Computed values

Q: What does G0W0@r²SCAN give for CdSnSeBr2 (space group Cmcm, no. 63)?
A: The calculated smallest vertical QP gap minus fundamental QP gap (G₀W₀ without e–h interaction) is 0.12 eV.

Q: What does HSE06+D3 give for TlCuFe2S4 (space group Fmm2)?
A: The magnetic moment is 0.00 μ_B/atom.